Formula, Space group, System, Theory, Result, experimental value
beta-As2Te3, R-3m, -, optB86b-vdW, density 6.29 g/cm³; energy above competing phases 6 meV/atom, As2Te3 (C2/m): density 6 g/cm³ (300 K)
K2Si2O5, C2/c, no spin, DFT (r2SCAN), density 2.68 g/cm³; cohesive energy 5.45 eV/atom, K2Si2O5 (amorphous): density 2.468 g/cm³
B5Os3Pr2, "C2, monoclinic", -, DFT (r2SCAN), density 10.66 g/cm³; energy above competing phases 248 meV/atom; states at Fermi level 0.38 per eV per atom, -
zinc tetracyanonickelate(II) (ZnNi(CN)4), "Pccm, orthorhombic", -, DFT (r2SCAN), density 2.14 g/cm³; cohesive energy 5.41 eV/atom, -
Al3CuLa, "I4mm, tetragonal", -, DFT (r2SCAN), density 4.80 g/cm³; energy above competing phases -31 meV/atom; cohesive energy 4.23 eV/atom; states at Fermi level 0.27 per eV per atom, -
iodine trichloride (ICl3), "P-1, triclinic", -, r²SCAN+D4, density 3.17 g/cm³; energy above competing phases -76 meV/atom, density 3.202 g/cm³
AlPd2Ti2, "I4/mmm, tetragonal", -, r²SCAN+rVV10, density 7.36 g/cm³; energy above competing phases 9 meV/atom; cohesive energy 5.13 eV/atom; states at Fermi level 0.62 per eV per atom, -
Y3Sc6Tl2PbC3, P-3m1, -, DFT (r2SCAN), density 6.45 g/cm³; energy above competing phases 28 meV/atom; states at Fermi level 0.32 per eV per atom, -
iron diselenide (FeSe2), "Pa-3, cubic", -, r²SCAN+rVV10, density 7.48 g/cm³; energy above competing phases 26 meV/atom; cohesive energy 3.76 eV/atom, "density 7.34 g/cm³ (dzharkenite, pyrite type, from X-ray cell)"
ordered Ba0.5Sr0.5As, "P-62m, hexagonal", -, r²SCAN+rVV10, density 4.69 g/cm³; energy above competing phases 3 meV/atom; cohesive energy 3.87 eV/atom, -
BN, P63/mmc, -, DFT (r2SCAN), density 2.21 g/cm³; energy above competing phases -1241 meV/atom; cohesive energy 6.87 eV/atom, "density 2.27 g/cm³ (h-BN), cohesive energy 6.6 eV per atom (hexagonal)"
AlHgS2, "P-1, triclinic", -, r²SCAN+rVV10, density 5.06 g/cm³; cohesive energy 3.46 eV/atom, -
Y3GaBr3, Pm-3m, -, r²SCAN+rVV10, density 5.00 g/cm³; energy above competing phases 25 meV/atom; cohesive energy 4.41 eV/atom; states at Fermi level 0.19 per eV per atom, -
H3V2Zr, "Cc, monoclinic", -, DFT (r2SCAN), density 5.69 g/cm³; energy above competing phases 53 meV/atom; cohesive energy 4.03 eV/atom; states at Fermi level 0.43 per eV per atom, -
O6Ti2Zr, "P-31m, trigonal", -, r²SCAN+rVV10, density 4.75 g/cm³; energy above competing phases 41 meV/atom; cohesive energy 7.14 eV/atom, "O6Ti2Zr (srilankite, Pbcn): density 4.77 g/cm³"
LiCaAl, Pnma, -, DFT-PBEsol, density 1.83 g/cm³; states at Fermi level 0.34 per eV per atom, -